When the gas-phase reaction Mn(CF3)(CO)5 → Mn(CO)5 + CF3 is calculated with a collision-limit estimate on CCSD(T)//PBE0-D3(BJ) (remark: not checked against measurements; a large T1 diagnostic), the log10 of the upper limit to the high-pressure-limit rate constant (s⁻¹) at 200 °C is -9.7, the log10 of the upper limit to the high-pressure-limit rate constant (s⁻¹) at 300 °C is -4.8 and the log10 of the upper limit to the high-pressure-limit rate constant (s⁻¹) at 400 °C is -1.4.

When the gas-phase reaction AgCl(vtms) → AgCl + SiMe3(vinyl) (vtms: vinyltrimethylsilane) is calculated with a collision-limit estimate on CCSD(T)//PBE0-D3(BJ) (remark: not checked against measurements), the log10 of the upper limit to the high-pressure-limit rate constant (s⁻¹) at 200 °C is 3.2, the log10 of the upper limit to the high-pressure-limit rate constant (s⁻¹) at 300 °C is 5.8 and the log10 of the upper limit to the high-pressure-limit rate constant (s⁻¹) at 400 °C is 7.6.

When the gas-phase reaction GeH2Br2 → GeHBr2 + H is calculated with a collision-limit estimate on r²SCAN-D4//PBE0-D3(BJ) (remark: not checked against measurements), the log10 of the upper limit to the high-pressure-limit rate constant (s⁻¹) at 200 °C is -17.5, the log10 of the upper limit to the high-pressure-limit rate constant (s⁻¹) at 300 °C is -11.5 and the log10 of the upper limit to the high-pressure-limit rate constant (s⁻¹) at 400 °C is -7.2.

We ran a collision-limit estimate on ωB97M-V//PBE0-D3(BJ) on the gas-phase reaction Sn(nacnac)2 → Sn(nacnac) + nacnac (nacnac: N,N'-dimethyl-2,4-pentanediiminato) (remark: not checked against measurements) and found that its log10 of the upper limit to the high-pressure-limit rate constant (s⁻¹) at 200 °C is -10.6, its log10 of the upper limit to the high-pressure-limit rate constant (s⁻¹) at 300 °C is -4.9 and its log10 of the upper limit to the high-pressure-limit rate constant (s⁻¹) at 400 °C is -0.9.

When the gas-phase reaction Ir(allyl)(cod) → Ir(cod) + allyl (cod: 1,5-cyclooctadiene) is calculated with a collision-limit estimate on ωB97M-V//PBE0-D3(BJ) (remark: not checked against measurements), the log10 of the upper limit to the high-pressure-limit rate constant (s⁻¹) at 200 °C is -21.9, the log10 of the upper limit to the high-pressure-limit rate constant (s⁻¹) at 300 °C is -14.6 and the log10 of the upper limit to the high-pressure-limit rate constant (s⁻¹) at 400 °C is -9.4.

When the gas-phase reaction SiCl3Br → SiCl3 + Br is calculated with a collision-limit estimate on r²SCAN-D4//PBE0-D3(BJ) (remark: not checked against measurements), the log10 of the upper limit to the high-pressure-limit rate constant (s⁻¹) at 200 °C is -23.6, the log10 of the upper limit to the high-pressure-limit rate constant (s⁻¹) at 300 °C is -16.5 and the log10 of the upper limit to the high-pressure-limit rate constant (s⁻¹) at 400 °C is -11.6.

When the gas-phase reaction [GeCl2]2 → 2 GeCl2 is calculated with a collision-limit estimate on ωB97M-V//PBE0-D3(BJ) (remark: not checked against measurements), the log10 of the upper limit to the high-pressure-limit rate constant (s⁻¹) at 200 °C is 10.2, the log10 of the upper limit to the high-pressure-limit rate constant (s⁻¹) at 300 °C is 11.6 and the log10 of the upper limit to the high-pressure-limit rate constant (s⁻¹) at 400 °C is 12.5.

When the gas-phase reaction Si(allyl)H3 → SiH3 + allyl is calculated with a collision-limit estimate on CCSD(T)//PBE0-D3(BJ) (remark: not checked against measurements; the program warned about an electronic state), the log10 of the upper limit to the high-pressure-limit rate constant (s⁻¹) at 200 °C is -15.2, the log10 of the upper limit to the high-pressure-limit rate constant (s⁻¹) at 300 °C is -9.4 and the log10 of the upper limit to the high-pressure-limit rate constant (s⁻¹) at 400 °C is -5.4.

We ran a collision-limit estimate on CCSD(T)//PBE0-D3(BJ) on the gas-phase reaction SbMe2(SH) → SbMe2 + SH (remark: not checked against measurements) and found that its log10 of the upper limit to the high-pressure-limit rate constant (s⁻¹) at 200 °C is -11.9, its log10 of the upper limit to the high-pressure-limit rate constant (s⁻¹) at 300 °C is -6.8 and its log10 of the upper limit to the high-pressure-limit rate constant (s⁻¹) at 400 °C is -3.2.

We ran a collision-limit estimate on PBE0-D3(BJ) on the gas-phase reaction AsHCl2 → AsCl2 + H (remark: not checked against measurements) and found that its log10 of the upper limit to the high-pressure-limit rate constant (s⁻¹) at 200 °C is -12.6, its log10 of the upper limit to the high-pressure-limit rate constant (s⁻¹) at 300 °C is -7.5 and its log10 of the upper limit to the high-pressure-limit rate constant (s⁻¹) at 400 °C is -4.0.

When the gas-phase reaction LaCp2(iBu) → LaCp2 + iBu is calculated with a collision-limit estimate on ωB97M-V//PBE0-D3(BJ) (remark: not checked against measurements), the log10 of the upper limit to the high-pressure-limit rate constant (s⁻¹) at 200 °C is -11.1, the log10 of the upper limit to the high-pressure-limit rate constant (s⁻¹) at 300 °C is -5.8 and the log10 of the upper limit to the high-pressure-limit rate constant (s⁻¹) at 400 °C is -2.0.

We ran a collision-limit estimate on r²SCAN-D4//PBE0-D3(BJ) on the gas-phase reaction SiCl3(StBu) → SiCl3 + StBu (remark: not checked against measurements) and found that its log10 of the upper limit to the high-pressure-limit rate constant (s⁻¹) at 200 °C is -18.2, its log10 of the upper limit to the high-pressure-limit rate constant (s⁻¹) at 300 °C is -11.6 and its log10 of the upper limit to the high-pressure-limit rate constant (s⁻¹) at 400 °C is -6.9.

When the gas-phase reaction YCl3 → YCl2 + Cl is calculated with a collision-limit estimate on ωB97M(2)//PBE0-D3(BJ) (remark: not checked against measurements), the log10 of the upper limit to the high-pressure-limit rate constant (s⁻¹) at 200 °C is -39.0, the log10 of the upper limit to the high-pressure-limit rate constant (s⁻¹) at 300 °C is -29.2 and the log10 of the upper limit to the high-pressure-limit rate constant (s⁻¹) at 400 °C is -22.3.

We ran a collision-limit estimate on PBE0-D3(BJ) on the gas-phase reaction SiHBr3 → SiBr3 + H (remark: not checked against measurements) and found that its log10 of the upper limit to the high-pressure-limit rate constant (s⁻¹) at 200 °C is -21.5, its log10 of the upper limit to the high-pressure-limit rate constant (s⁻¹) at 300 °C is -14.8 and its log10 of the upper limit to the high-pressure-limit rate constant (s⁻¹) at 400 °C is -10.1.

We ran a collision-limit estimate on ωB97M(2)//PBE0-D3(BJ) on the gas-phase reaction AlMeCl2(thf) → AlMeCl2 + THF (thf: tetrahydrofuran) (remark: not checked against measurements) and found that its log10 of the upper limit to the high-pressure-limit rate constant (s⁻¹) at 200 °C is 4.2, its log10 of the upper limit to the high-pressure-limit rate constant (s⁻¹) at 300 °C is 6.7 and its log10 of the upper limit to the high-pressure-limit rate constant (s⁻¹) at 400 °C is 8.5.

When the gas-phase reaction SbCl2(NEt2) → SbCl2 + NEt2 is calculated with a collision-limit estimate on ωB97M(2)//PBE0-D3(BJ) (remark: not checked against measurements), the log10 of the upper limit to the high-pressure-limit rate constant (s⁻¹) at 200 °C is -7.5, the log10 of the upper limit to the high-pressure-limit rate constant (s⁻¹) at 300 °C is -2.8 and the log10 of the upper limit to the high-pressure-limit rate constant (s⁻¹) at 400 °C is 0.5.

We ran a collision-limit estimate on PBE0-D3(BJ) on the gas-phase reaction [ZnMe(OiPr)]2 → 2 ZnMe(OiPr) (remark: not checked against measurements) and found that its log10 of the upper limit to the high-pressure-limit rate constant (s⁻¹) at 200 °C is 2.8, its log10 of the upper limit to the high-pressure-limit rate constant (s⁻¹) at 300 °C is 5.7 and its log10 of the upper limit to the high-pressure-limit rate constant (s⁻¹) at 400 °C is 7.8.

When the gas-phase reaction [Sn(OEt)4]2 → 2 Sn(OEt)4 is calculated with a collision-limit estimate on PBE0-D3(BJ) (remark: not checked against measurements), the log10 of the upper limit to the high-pressure-limit rate constant (s⁻¹) at 200 °C is 6.0, the log10 of the upper limit to the high-pressure-limit rate constant (s⁻¹) at 300 °C is 8.6 and the log10 of the upper limit to the high-pressure-limit rate constant (s⁻¹) at 400 °C is 10.3.

We ran a collision-limit estimate on PBE0-D3(BJ) on the gas-phase reaction SnH2(NMe2)2 → SnH(NMe2)2 + H (remark: not checked against measurements) and found that its log10 of the upper limit to the high-pressure-limit rate constant (s⁻¹) at 200 °C is -13.3, its log10 of the upper limit to the high-pressure-limit rate constant (s⁻¹) at 300 °C is -8.0 and its log10 of the upper limit to the high-pressure-limit rate constant (s⁻¹) at 400 °C is -4.2.

We ran a collision-limit estimate on CCSD(T)//PBE0-D3(BJ) on the gas-phase reaction TaCl → Ta + Cl (remark: not checked against measurements; spin-orbit coupling is treated only roughly; a ground state's spin is unsure; a large T1 diagnostic; the program warned about an electronic state) and found that its log10 of the upper limit to the high-pressure-limit rate constant (s⁻¹) at 200 °C is -27.2, its log10 of the upper limit to the high-pressure-limit rate constant (s⁻¹) at 300 °C is -19.9 and its log10 of the upper limit to the high-pressure-limit rate constant (s⁻¹) at 400 °C is -14.8.

We ran a collision-limit estimate on CCSD(T)//PBE0-D3(BJ) on the gas-phase reaction GeCl2(py) → GeCl2 + pyridine (py: pyridine) (remark: not checked against measurements) and found that its log10 of the upper limit to the high-pressure-limit rate constant (s⁻¹) at 200 °C is 7.8, its log10 of the upper limit to the high-pressure-limit rate constant (s⁻¹) at 300 °C is 9.6 and its log10 of the upper limit to the high-pressure-limit rate constant (s⁻¹) at 400 °C is 10.9.

We ran a collision-limit estimate on PBE0-D3(BJ) on the gas-phase reaction PH2(OH) → PH2 + OH (remark: not checked against measurements) and found that its log10 of the upper limit to the high-pressure-limit rate constant (s⁻¹) at 200 °C is -22.0, its log10 of the upper limit to the high-pressure-limit rate constant (s⁻¹) at 300 °C is -15.1 and its log10 of the upper limit to the high-pressure-limit rate constant (s⁻¹) at 400 °C is -10.2.

When the gas-phase reaction V(SiMe3)Cl3 → VCl3 + SiMe3 is calculated with a collision-limit estimate on ωB97M-V//PBE0-D3(BJ) (remark: not checked against measurements; unsure, as CCSD(T) disagrees), the log10 of the upper limit to the high-pressure-limit rate constant (s⁻¹) at 200 °C is 0.7, the log10 of the upper limit to the high-pressure-limit rate constant (s⁻¹) at 300 °C is 3.9 and the log10 of the upper limit to the high-pressure-limit rate constant (s⁻¹) at 400 °C is 6.1.

When the gas-phase reaction MoCl → Mo + Cl is calculated with a collision-limit estimate on r²SCAN-D4//PBE0-D3(BJ) (remark: not checked against measurements), the log10 of the upper limit to the high-pressure-limit rate constant (s⁻¹) at 200 °C is -26.2, the log10 of the upper limit to the high-pressure-limit rate constant (s⁻¹) at 300 °C is -19.1 and the log10 of the upper limit to the high-pressure-limit rate constant (s⁻¹) at 400 °C is -14.1.

When the gas-phase reaction PtBr2 → PtBr + Br is calculated with a collision-limit estimate on ωB97M(2)//PBE0-D3(BJ) (remark: not checked against measurements; spin-orbit coupling is treated only roughly; the program warned about an electronic state), the log10 of the upper limit to the high-pressure-limit rate constant (s⁻¹) at 200 °C is -14.9, the log10 of the upper limit to the high-pressure-limit rate constant (s⁻¹) at 300 °C is -9.3 and the log10 of the upper limit to the high-pressure-limit rate constant (s⁻¹) at 400 °C is -5.4.

When the gas-phase reaction Co(hfac)3 → Co(hfac)2 + hfac (hfac: hexafluoroacetylacetonato) is calculated with a collision-limit estimate on ωB97M(2)//PBE0-D3(BJ) (remark: not checked against measurements; the functionals disagree widely), the log10 of the upper limit to the high-pressure-limit rate constant (s⁻¹) at 200 °C is -6.3, the log10 of the upper limit to the high-pressure-limit rate constant (s⁻¹) at 300 °C is -1.0 and the log10 of the upper limit to the high-pressure-limit rate constant (s⁻¹) at 400 °C is 2.7.

When the gas-phase reaction RhBr2 → RhBr + Br is calculated with a collision-limit estimate on r²SCAN-D4//PBE0-D3(BJ) (remark: not checked against measurements; spin-orbit coupling is treated only roughly; the program warned about an electronic state), the log10 of the upper limit to the high-pressure-limit rate constant (s⁻¹) at 200 °C is -15.0, the log10 of the upper limit to the high-pressure-limit rate constant (s⁻¹) at 300 °C is -9.5 and the log10 of the upper limit to the high-pressure-limit rate constant (s⁻¹) at 400 °C is -5.6.

We ran a collision-limit estimate on r²SCAN-D4//PBE0-D3(BJ) on the gas-phase reaction WO2Br2 → WO2Br + Br (remark: not checked against measurements) and found that its log10 of the upper limit to the high-pressure-limit rate constant (s⁻¹) at 200 °C is -25.8, its log10 of the upper limit to the high-pressure-limit rate constant (s⁻¹) at 300 °C is -18.3 and its log10 of the upper limit to the high-pressure-limit rate constant (s⁻¹) at 400 °C is -13.0.

We ran a collision-limit estimate on ωB97M-V//PBE0-D3(BJ) on the gas-phase reaction AlF3(py) → AlF3 + pyridine (py: pyridine) (remark: not checked against measurements) and found that its log10 of the upper limit to the high-pressure-limit rate constant (s⁻¹) at 200 °C is -1.9, its log10 of the upper limit to the high-pressure-limit rate constant (s⁻¹) at 300 °C is 1.5 and its log10 of the upper limit to the high-pressure-limit rate constant (s⁻¹) at 400 °C is 3.9.

When the gas-phase reaction AlMe2(OiPr) → AlMe2 + OiPr is calculated with a collision-limit estimate on ωB97M(2)//PBE0-D3(BJ) (remark: not checked against measurements), the log10 of the upper limit to the high-pressure-limit rate constant (s⁻¹) at 200 °C is -36.0, the log10 of the upper limit to the high-pressure-limit rate constant (s⁻¹) at 300 °C is -26.3 and the log10 of the upper limit to the high-pressure-limit rate constant (s⁻¹) at 400 °C is -19.5.

We ran a collision-limit estimate on CCSD(T)//PBE0-D3(BJ) on the gas-phase reaction W(CO)5(SMe2) → W(CO)4(SMe2) + CO (remark: not checked against measurements) and found that its log10 of the upper limit to the high-pressure-limit rate constant (s⁻¹) at 200 °C is -0.4, its log10 of the upper limit to the high-pressure-limit rate constant (s⁻¹) at 300 °C is 2.8 and its log10 of the upper limit to the high-pressure-limit rate constant (s⁻¹) at 400 °C is 5.1.

When the gas-phase reaction AlEt3(NMe3) → AlEt3 + NMe3 is calculated with a collision-limit estimate on CCSD(T)//PBE0-D3(BJ) (remark: not checked against measurements), the log10 of the upper limit to the high-pressure-limit rate constant (s⁻¹) at 200 °C is 6.2, the log10 of the upper limit to the high-pressure-limit rate constant (s⁻¹) at 300 °C is 8.4 and the log10 of the upper limit to the high-pressure-limit rate constant (s⁻¹) at 400 °C is 10.0.